{"formula": "TaCoNi intermetallic", "sg": "Cmcm", "xc": "MACE-MPA-0 (machine-learned potential)", "formation enthalpy [eV/atom]": -0.27}
{"formula": "C4H6Cl10Ge4", "sg": "P-1", "case": "+1% uniaxial strain parallel to [010]", "xc": "DFT-LDA", "atomic volume [Å^3/atom]": 17.4}
{"formula": "GeGaBiSe", "sg": "P3m1", "xc": "BLYP+D3", "remark": "doubtful: it relaxed to a cell whose proportions differ from the given one's by over 8%", "lowest zone-centre optic mode frequency (negative when imaginary) [1/cm]": 45.96}
{"formula": "TiCo intermetallic", "sg": "Pm-3m", "case": "+1% isotropic strain within the (110) plane", "xc": "BEEF-vdW", "atomic volume [Å^3/atom]": 13.5}
{"formula": "K2MgCl2I2", "sg": "I4/mmm", "case": "P = 1.5 GPa", "xc": "HSE06+BSE", "binding energy of the lowest zero-momentum exciton [eV]": 0.666, "lowest optically allowed excitonic transition energy [eV]": 4.213, "n_BSE(589 nm)": 1.936}
{"formula": "radium strontium oxide RaSrO4", "sg": "C2/m", "case": "P = 12 GPa", "xc": "TASK", "remark": "doubtful", "orientationally averaged effective hole mass (harmonic average) [m_e]": 2.797}
{"formula": "PbGeSeO6", "sg": "P312", "xc": "r²SCAN", "elastic constant C13 [GPa]": 67.65, "elastic constant C33 [GPa]": 151.2, "elastic constant C44 [GPa]": 45.69, "νH": 0.299, "isotropic aggregate VP [km s⁻¹]": 5.571, "transverse sound velocity vt of the polycrystalline aggregate [km s⁻¹]": 2.981}
{"formula": "calcium magnesium antimonide CaMgSb", "sg": "I4/mmm", "xc": "PET-OMat-S (machine-learned potential)", "elastic constant C44 [GPa]": 24.18, "νH": 0.222, "isotropic aggregate VP [km s⁻¹]": 4.582, "transverse sound velocity vt of the polycrystalline aggregate [km s⁻¹]": 2.739, "Debye temperature ΘD from the average sound velocity [K]": 300.9}
{"formula": "zirconium niobium molybdenum nitride ZrNbMo2N4", "sg": "P-3m1", "xc": "GGA-PBEsol", "atomic volume [Å^3/atom]": 10.4}
{"formula": "AgSb2BiSe6", "case": "freestanding sheet", "xc": "DFT-LDA", "remark": "doubtful", "ionization potential (IP) [eV]": 5.47}
{"formula": "magnesium zirconium titanium oxide Mg2ZrTiO6", "sg": "R3", "case": "-2.4% isotropic strain within the (11-20) plane", "xc": "GW (G0W0@PBEsol)", "calculated minimum vertical band gap [eV]": 5.866}
{"formula": "calcium gallium antimonide CaGa2Sb", "sg": "P4/mmm", "xc": "HSE", "compression modulus [GPa]": 43}